Computed values

Compound	Symmetry	System	Theory	Remark	Result
CaHf2SnS6	Pmc21	-	r2SCAN+rVV10	-	shear modulus 24 GPa; Young's modulus 61 GPa
SrPbW2O8	I-4	-	DFT (r2SCAN)	-	shear modulus 31 GPa; Young's modulus 81 GPa
Mg8Sn3Se14	P2/c	-	r2SCAN+rVV10	-	density 4.84 g/cm³; energy above competing phases 22 meV/atom; cohesive energy 3.58 eV/atom
MgWN2(10-1) surface	P21/m	-	r2SCAN+rVV10	-	surface energy 1.5 J/m²
Ti4CuAu3	P4/nmm	-	DFT (r2SCAN)	-	volume 16 Å³ per atom
SrLaGaTiO6(10-14) surface	R3	-	DFT (r2SCAN)	-	surface energy 1.3 J/m²
trirutile-type Al2TeO6	-	-	hybrid DFT (HSE06)	-	calculated least direct gap 4.23 eV
LiGeB6(010) surface	Cmce	-	DFT (r2SCAN)	-	work function 4.7 eV
MgSeO3·2H2O	P21/c	-	DFT (r2SCAN)	-	density 2.92 g/cm³; energy above competing phases -5 meV/atom; cohesive energy 3.92 eV/atom
ZrSb2O7	C2/c	-	DFT (r2SCAN)	-	density 6.23 g/cm³; energy above competing phases 32 meV/atom; cohesive energy 5.15 eV/atom
Ni2Pd(001) surface	P2/m	slab: large	RPBE	-	adsorption energy of H by RPBE -0.23 eV; adsorption energy of O by RPBE 0.87 eV; adsorption energy of H less that of O by RPBE -1.10 eV
ScMoN2	Pnma	-	revTPSS	-	formation energy -1.3 eV per atom
NaSr4SiS4(100) surface	P-42m	-	DFT (r2SCAN)	-	surface energy 0.4 J/m²
TiNbN2	P4/nmm	-	DFT (r2SCAN)	-	mean surface energy of the equilibrium shape 1.22 J/m²; share of the equilibrium shape on its main form of face 58 %; flatness of the equilibrium shape 1.25; elongation of the equilibrium shape 1; sphericity of the equilibrium shape 0.81; formation energy of a 5 nm particle -1.409 eV per atom
Pr2ZrS5	Pnma	-	r2SCAN+rVV10	4f moments left out	net magnetic moment 0.0 μB per atom
Cs2Co3Ga13	Pmma	-	r2SCAN+rVV10	-	volume 19 Å³ per atom